Simulation summary

trigonal Ga3CuSc2 (space group P3m1, #156)
functional: r²SCAN
DOS within ~0.2 eV of E_F: 0.198 states/eV per atom
polarization-averaged intraband plasma energy: 2.411 eV
in-plane Drude plasma frequency: 2.738 eV
intraband plasma frequency ω_p (E ∥ c): 1.562 eV
⟨ρλ⟩ (orientational average): 41.69 10⁻¹⁶ Ω m²
ρλ figure of merit for basal-plane transport: 32.79 10⁻¹⁶ Ω m²

tetragonal Ga5FeLa (space group P4/mmm, #123), on the lattice of ScFeGa5
functional: PBEsol
DOS within ~0.2 eV of E_F: 0.439 states/eV per atom

rhombohedral CoKTe2 (space group R3m, #160), on the lattice of KCoSe2
functional: PBEsol
DOS within ~0.2 eV of E_F: 0.399 states/eV per atom
mean Fermi velocity ⟨v_F⟩: 2.383 10⁵ m/s

orthorhombic InGa3PBi3 (space group Amm2, #38)
functional: PBEsol+D3
DOS within ~0.2 eV of E_F: 0.217 states/eV per atom

cubic ZnNaCs2F6 (space group Fm-3m, #225), at 4 GPa
functional: r²SCAN
remark: doubtful: the average over energy may be far from the value at the Fermi level itself, and can even change the other way
DOS within ~0.2 eV of E_F: 0.892 states/eV per atom

tetragonal MgLa3N (space group P4/mmm, #123)
functional: r²SCAN
DOS within ~0.2 eV of E_F: 0.893 states/eV per atom
polarization-averaged intraband plasma energy: 3.940 eV
in-plane Drude plasma frequency: 4.064 eV
intraband plasma frequency ω_p (E ∥ c): 3.679 eV
⟨ρλ⟩ (orientational average): 14.17 10⁻¹⁶ Ω m²
ρλ figure of merit for basal-plane transport: 12.67 10⁻¹⁶ Ω m²

tetragonal AgPtIn2 (space group P4/mmm, #123)
functional: rev-vdW-DF2
DOS within ~0.2 eV of E_F: 0.286 states/eV per atom

hexagonal Ta2ZrC (space group P63/mmc, #194)
functional: LDA
DOS within ~0.2 eV of E_F: 1.046 states/eV per atom

orthorhombic RhW (space group Pmma, #51), -1.2% biaxial strain in the (010) plane
functional: r2SCAN+SOC
DOS within ~0.2 eV of E_F: 0.680 states/eV per atom
mean Fermi velocity ⟨v_F⟩: 5.192 10⁵ m/s
mean in-plane stress σ_∥ (positive = tensile): -8.302 GPa

TiTa2W3 (space group Amm2)
functional: r²SCAN
DOS within ~0.2 eV of E_F: 0.886 states/eV per atom
polarization-averaged intraband plasma energy: 6.190 eV
⟨ρλ⟩ (orientational average): 7.181 10⁻¹⁶ Ω m²

Pt2Si (space group I4/mmm), +1% uniaxial strain along [001]
functional: r2SCAN+SOC
DOS within ~0.2 eV of E_F: 0.244 states/eV per atom
mean Fermi velocity ⟨v_F⟩: 10.32 10⁵ m/s
elastic strain energy: 0.885 meV/atom
stress along the uniaxial loading direction (positive for tension): 1.889 GPa

SrMgAu2In2 (space group P-3m1)
functional: r²SCAN
DOS within ~0.2 eV of E_F: 0.354 states/eV per atom